First-principles data

Calculations on SiH4 adsorbed on α-cristobalite SiO2(101) with 4.9 Si-H per nm² (coverage 0.61 per nm², intact) with RPA@PBEsol//r2SCAN+rVV10 (remark: not checked against measurements) yield an adsorption energy, defined as E(adsorbate/surface) − E(surface) − E(free adsorbate) of -0.12 eV.
Calculations on Si2H6 adsorbed on Mo(110) precovered with 5.3 Cl per nm² (1.12 nm² cell) with RPBE//rev-vdW-DF2 (remark: the same calculation in rev-vdW-DF2 missed its lab check on clean surfaces; an adsorbate has partly split; it may split as it lands) yield an energy of adsorption (negative = exothermic) of -1.25 eV.
With r2SCAN+rVV10//rev-vdW-DF2, we obtain for the CH3CHCH2 adsorbate on the Hf/N-terminated HfN(100) facet (remark: the same calculation in rev-vdW-DF2 missed its lab check; the program warned about an electronic state) an energy of adsorption (negative = exothermic) of -1.41 eV and a formation energy relative to CH4(g) and H2(g) of 1.75 eV.
Calculations on surface-bound Al(2,4-pentanedionate)I2 on IrAl (110), Al/Ir-terminated (acac: acetylacetonate) with RPBE//rev-vdW-DF2 (remark: the same calculation in rev-vdW-DF2 missed its lab check; some starts fell apart, so it may be short-lived) yield an energy of adsorption (negative = exothermic) of -0.01 eV and a formation energy w.r.t. Al(s) + CH4(g) + H2O(g) + HI(g) + H2(g) of 2.51 eV.
With HSE06-D3//r2SCAN+rVV10, we obtain for N2O adsorbed on germanium (100)-(2×1) terminated with one Cl per dimer atom (coverage 0.78 per nm², intact) (remark: not checked against measurements) an adsorption energy, defined as E(adsorbate/surface) − E(surface) − E(free adsorbate) of -0.21 eV.
With rev-vdW-DF2, we obtain for the CH3NC(CH3)NCH2 adsorbate on Ni(111) (remark: this method missed its lab check) an energy of adsorption (negative = exothermic) of -2.60 eV and an energy of formation from CH4(g), NH3(g) and H2(g) of 3.54 eV.
With r2SCAN+rVV10//rev-vdW-DF2, we obtain for SiH2Cl2 adsorbed on the Si-terminated C54 TiSi2(111) surface (remark: the same calculation in rev-vdW-DF2 missed its lab check; some starts fell apart, so it may be short-lived) an energy of adsorption (negative = exothermic) of -0.47 eV and an energy of formation from HCl(g), SiH4(g) and H2(g) of -2.13 eV.
With rev-vdW-DF2, we obtain for the AlCl adsorbate on Rh(211) (remark: this method missed its lab check) an energy of adsorption (negative = exothermic) of -4.04 eV and an E_f [reference phases: Al(s), HCl(g), H2(g)] of -3.65 eV.
With r2SCAN+rVV10, we obtain for TiCp2Cl2 adsorbed on bare Cu(111) (coverage 1.14 per nm², intact) (remark: this method missed its lab check) an adsorption energy, defined as E(adsorbate/surface) − E(surface) − E(free adsorbate) of -1.56 eV.
With r2SCAN+rVV10, we obtain for SiMe3(NHSiMe3) adsorbed on bare α-MoO3(010) (coverage 0.77 per nm², intact) (remark: not checked against measurements; the gap nearly closes, so it's sensitive to the cell and method) an adsorption energy, defined as E(adsorbate/surface) − E(surface) − E(free adsorbate) of -0.54 eV.
With ωB97M-V//r2SCAN+rVV10, we obtain for Ta(NtBu)(NEt2)3 adsorbed on Si0.5Ge0.5(100)-(2×1), with one H on each dimer atom (coverage 0.41 per nm², intact) (remark: not checked against measurements; one random arrangement of the alloy) an adsorption energy, defined as E(adsorbate/surface) − E(surface) − E(free adsorbate) of -1.00 eV.
With rev-vdW-DF2, we obtain for HCHO adsorbed on Co(0001) (remark: this method missed its lab check) an energy of adsorption (negative = exothermic) of -1.11 eV and an energy of formation from CH4(g), H2O(g) and H2(g) of 1.23 eV.
Calculations on PhSH adsorbed on Si(100)-(2×1), with one OH and one H on each dimer, and every OH on the same side of the row (coverage 0.85 per nm², intact) with RPBE-D3//r2SCAN+rVV10 (remark: not checked against measurements) yield an adsorption energy, defined as E(adsorbate/surface) − E(surface) − E(free adsorbate) of -0.62 eV.
With RPBE, we obtain for HI on clean NiSi(010) (Pnma setting, b the shortest axis) (coverage 0.89 per nm², intact) (remark: not checked against measurements; the thin slab distorts; at best metastable, as a reacted form is lower in r2SCAN+rVV10) an adsorption energy, defined as E(adsorbate/surface) − E(surface) − E(free adsorbate) of -0.11 eV.
With RPBE//rev-vdW-DF2, we obtain for Co(tmeda)Cl2 adsorbed on Co/Si-terminated CoSi(100) precovered with 14.1 Si per nm² (1.56 nm² cell, tmeda: tetramethylethylenediamine) (remark: the same calculation in rev-vdW-DF2 missed its lab check on clean surfaces; the surface itself rearranges; an adsorbed state may be short-lived) an energy of adsorption (negative = exothermic) of -0.05 eV.
With HSE06-D3//r2SCAN+rVV10, we obtain for Zr(NEtMe)4 adsorbed on a free monolayer of WSe2 (coverage 0.66 per nm², intact) (remark: not checked against measurements) an adsorption energy, defined as E(adsorbate/surface) − E(surface) − E(free adsorbate) of -1.38 eV.
With r2SCAN+rVV10, we obtain for MgCp2 adsorbed on TiN(111), with a full layer of NH in the places of the next N (coverage 1.08 per nm², intact) (remark: not checked against measurements; an idealized termination) an adsorption energy, defined as E(adsorbate/surface) − E(surface) − E(free adsorbate) of -0.57 eV.
Calculations on InMe3 adsorbed on fluorinated monoclinic HfO2(-111), with 18.3 F per nm² (coverage 0.76 per nm², intact) with r2SCAN+rVV10 (remark: not checked against measurements; partly dissociated, with a bond stretched by over 18%; the surface is metastable, as it has a lower form; at best metastable, as a reacted form is lower in r2SCAN+rVV10; a bond of the surface opens) yield an adsorption energy, defined as E(adsorbate/surface) − E(surface) − E(free adsorbate) of -1.01 eV.
With rev-vdW-DF2, we obtain for SiH3(NiPr2) on bare CoSi2(111) terminated by a Si-Co-Si trilayer (coverage 0.91 per nm², intact) (remark: not checked against measurements; at best metastable, as a reacted form is lower in r2SCAN+rVV10) an adsorption energy, defined as E(adsorbate/surface) − E(surface) − E(free adsorbate) of -0.63 eV.
With r2SCAN+rVV10//rev-vdW-DF2, we obtain for adsorbed AlCl3 on the aluminum-terminated (001) surface of θ-phase CuAl2 precovered by 8.2 chlorine atoms per square nanometer (1.46 nm² cell) (remark: the same calculation in rev-vdW-DF2 missed its lab check on clean surfaces; the surface itself rearranges; the layer rearranges into a higher form than its reference, and a lower one may exist; an adsorbed state may be short-lived) an energy of adsorption (negative = exothermic) of -0.42 eV and an adsorption energy difference from the bare surface (positive if weaker) of 1.38 eV.
With HSE06-D3//r2SCAN+rVV10, we obtain for EtOH adsorbed on hydroxylated bixbyite In2O3(111), with 3.4 bridging OH per nm² (coverage 0.56 per nm², intact) (remark: not checked against measurements) an adsorption energy, defined as E(adsorbate/surface) − E(surface) − E(free adsorbate) of -1.26 eV.
Calculations on Si(OEt)4 adsorbed on bare rutile TiO2(110) (coverage 0.87 per nm², intact) with r2SCAN+rVV10 (remark: not checked against measurements; depends on the slab's thickness; at best metastable, as a reacted form is lower in r2SCAN+rVV10) yield an adsorption energy, defined as E(adsorbate/surface) − E(surface) − E(free adsorbate) of -2.14 eV.
With ωB97M-V//r2SCAN+rVV10, we obtain for SiF2 adsorbed at the bare (0001) face of α-Al2O3 (coverage 0.73 per nm², intact) (remark: not checked against measurements; partly dissociated, with a bond stretched by over 18%; at best metastable, as a reacted form is lower in r2SCAN+rVV10) an adsorption energy, defined as E(adsorbate/surface) − E(surface) − E(free adsorbate) of -1.90 eV.
Calculations on BH3 on Ir(111) with 7.8 preadsorbed F atoms per nm² (1.03 nm² cell) with rev-vdW-DF2 (remark: this method missed its lab check on clean surfaces) yield an energy of adsorption (negative = exothermic) of -2.92 eV and an adsorption energy difference from the bare surface (positive if weaker) of -0.13 eV.
With RPBE-D3//r2SCAN+rVV10, we obtain for SiCl4 adsorbed on hydroxylated MgO(111), with 13.1 bridging OH per nm² (coverage 1.09 per nm², intact) (remark: not checked against measurements; a bond of the surface opens) an adsorption energy, defined as E(adsorbate/surface) − E(surface) − E(free adsorbate) of -0.80 eV.
Calculations on BuOH adsorbed on hydroxylated monoclinic ZrO2(-111), with 4.5 bridging OH per nm² (coverage 0.75 per nm², intact) with rev-vdW-DF2//r2SCAN+rVV10 (remark: not checked against measurements; a bond of the surface opens) yield an adsorption energy, defined as E(adsorbate/surface) − E(surface) − E(free adsorbate) of -1.34 eV.
Calculations on AlCl3/fluorinated rutile-GeO2(110) (F_t 5.6 nm⁻², F_br 5.6 nm⁻²) (coverage 0.93 per nm², intact) with rev-vdW-DF2//r2SCAN+rVV10 (remark: not checked against measurements; the gap nearly closes, so it's sensitive to the cell and method; depends on the slab's thickness; counts from the monomer, though the vapour can be largely dimers; at best metastable, as a reacted form is lower in r2SCAN+rVV10) yield an adsorption energy, defined as E(adsorbate/surface) − E(surface) − E(free adsorbate) of -0.79 eV.
With rev-vdW-DF2//r2SCAN+rVV10, we obtain for H2 adsorbed on a freestanding graphene sheet (coverage 0.77 per nm², intact) an adsorption energy, defined as E(adsorbate/surface) − E(surface) − E(free adsorbate) of -0.05 eV.
With RPBE//rev-vdW-DF2, we obtain for SiBr3I adsorbed on Si-terminated Mo3Si(110) (remark: the same calculation in rev-vdW-DF2 missed its lab check) an energy of adsorption (negative = exothermic) of 0.27 eV and a formation energy relative to HBr(g), SiH4(g), HI(g) and H2(g) of -2.28 eV.
Calculations on H2O adsorbed on hydroxylated β-Ga2O3(010) with 5.8 terminal OH and 5.8 bridging OH per nm² (coverage 0.73 per nm², intact) with ωB97M-V//r2SCAN+rVV10 (remark: not checked against measurements) yield an adsorption energy, defined as E(adsorbate/surface) − E(surface) − E(free adsorbate) of -0.88 eV.
Calculations on MoCl5 adsorbed on a β-Si3N4(0001) surface terminated with 6.0 NH2 nm⁻² and 6.0 NH nm⁻² (coverage 0.67 per nm², intact) with HSE06-D3//r2SCAN+rVV10 (remark: not checked against measurements; the program warned about an electronic state; the gap nearly closes, so it's sensitive to the cell and method) yield an adsorption energy, defined as E(adsorbate/surface) − E(surface) − E(free adsorbate) of -1.54 eV.
Calculations on SiH2 adsorbed on bare Ru(0001) (coverage 0.99 per nm², intact) with rev-vdW-DF2 (remark: the same calculation in r2SCAN+rVV10 missed its lab check; partly dissociated, with a bond stretched by over 18%; at best metastable, as a reacted form is lower in r2SCAN+rVV10) yield an adsorption energy, defined as E(adsorbate/surface) − E(surface) − E(free adsorbate) of -4.56 eV.